Computed values

We ran mBEEF on Mo3Rh2Pt [P3m1] and found that its theoretical energy gap is 0.00 eV.

When MgB2GeN4 [I-42m] (uniaxial strain ∥ [100]: -1.2%) is calculated with HISS, the theoretical energy gap is 5.12 eV.

When InBN2 [P-4m2] (+3% uniaxial strain along [001]) is calculated with DD-RSH-CAM, the theoretical energy gap is 1.59 eV.

When PbZn4Te3Se2 [C2/m] is calculated with DFT-PBEsol, the theoretical energy gap is 0.00 eV.

When BeHg4STe4 [Imm2] is calculated with DFT-PBEsol, the theoretical energy gap is 0.00 eV.

When ScAlN2 [P3m1] ((11-20) in-plane biaxial strain of -1%) is calculated with WC, the theoretical energy gap is 3.16 eV.

We ran TASK on Ge3Si5 [P-4m2] ((110) in-plane biaxial strain of +1.2%) and found that its theoretical energy gap is 0.84 eV.

When B2NP [Pmn21] is calculated with GW (G0W0@HSE06), the theoretical energy gap is 1.38 eV.

When ZrSi2C3 [Imm2] is calculated with hybrid DFT (HSE06), the theoretical energy gap is 1.09 eV.

When K6O2Te [P-31m] is calculated with DD-r²SCANH+SOC, the theoretical energy gap is 3.38 eV.

When Ba2AlNbO6 [P4/mmm] is calculated with DFT (r2SCAN), the theoretical energy gap is 0.70 eV.

We ran SCAN on Mg5ZnO6 [P-3m1] ((0001) in-plane biaxial strain of +0.75%) and found that its theoretical energy gap is 4.17 eV.

When Ag2CdSnSTe3 [Cm] is calculated with r²SCANh, the theoretical energy gap is 0.64 eV.

When CdHgZn2Se4 [P3m1] is calculated with DD-PBE0, the theoretical energy gap is 0.95 eV.

When wurtzite GaN [P63mc] ([11-20]–[1-100] shear strain: +6.75%) is calculated with hybrid DFT (HSE06), the theoretical energy gap is 2.97 eV. When unstrained GaN (P63mc) is measured, the band gap is 3.4 eV (bulk).

When Sr2ZnO3 [Pnma] ((100) in-plane biaxial strain of +1%) is calculated with hybrid DFT (HSE06), the theoretical energy gap is 4.22 eV.